Computed values

Within DFT-r2SCAN, a neutral platinum vacancy in cubic CaPtSi (P2$_1$3) is found to have a vacancy-induced change in total magnetic moment of 0.00 μB.
Within r²SCAN+rVV10, a neutral thallium vacancy in rhombohedral Sm$_2$TlTe (R-3m) (remark: 4f moments left out) is found to have a vacancy-induced change in total magnetic moment of 0.00 μB.
Within DFT-HSE06, a neutral selenium vacancy in orthorhombic BaYAuSe$_3$ (Cmcm) is found to have a vacancy-induced change in total magnetic moment of 0.00 μB.
Within DFT-r2SCAN, a neutral zinc vacancy in tetragonal ordered ZnSe$_{0.2}$S$_{0.8}$ (I-4) is found to have a vacancy-induced change in total magnetic moment of 1.45 μB.
A neutral O vacancy in Sr6CdZr(BO3)6 (R-3) was studied in DFT-r2SCAN, where its vacancy-induced change in total magnetic moment equals 0.00 μB.
A neutral oxygen vacancy in perovskite SrIrO$_3$ was studied in DFT-r2SCAN, where its vacancy-induced change in total magnetic moment equals -0.02 μB.
Within DFT-r2SCAN, a neutral Pd vacancy in MgPd2Au (Fm-3m) is found to have a vacancy-induced change in total magnetic moment of 0.00 μB.
Within r²SCAN+rVV10, a neutral copper vacancy in tetragonal ordered CuIn$_{0.5}$Ga$_{0.5}$Te$_2$ (I-4) is found to have a vacancy-induced change in total magnetic moment of 0.00 μB.
Within r²SCAN+rVV10, a neutral cadmium vacancy in rhombohedral ordered Cd$_{0.8}$Zn$_{0.2}$Se (R3m) is found to have a vacancy-induced change in total magnetic moment of 0.00 μB.
A neutral In vacancy in InSe3 (P1) was studied in DFT-r2SCAN, where its vacancy-induced change in total magnetic moment equals 1 μB.